First-principles data

1. reaction Ru(dmbd)(CO)2* → Ru(dmbd)(CO)* + CO* on Al-terminated RuAl(100), dmbd: 2,3-dimethylbutadiene: harmonic transition-state theory on optB88-vdW//rev-vdW-DF2 (remark: the same calculation in rev-vdW-DF2 missed its lab check on barriers) base-10 logarithm of the forward reaction rate constant in s⁻¹ at 200 °C 5.0, base-10 logarithm of the forward reaction rate constant in s⁻¹ at 300 °C 6.1, base-10 logarithm of the forward reaction rate constant in s⁻¹ at 400 °C 6.9, common logarithm of the rate constant of the back reaction in s⁻¹ per site, at 300 °C and unit coverages 4.8
2. reaction BCl* + H* → HCl* + B* on Rh(211): harmonic transition-state theory on r2SCAN+rVV10//rev-vdW-DF2 (remark: the same calculation in rev-vdW-DF2 missed its lab check on barriers; freeing the products takes more than this barrier; probably too high; only an estimate, as no saddle converged; the slab's lower magnetic state isn't used; a reactant or product has no intact minimum) log10(kf/s⁻¹) at 200 °C, per site at unit coverages 1.2, log10(kf/s⁻¹) at 300 °C, per site at unit coverages 3.6, log10(kf/s⁻¹) at 400 °C, per site at unit coverages 5.3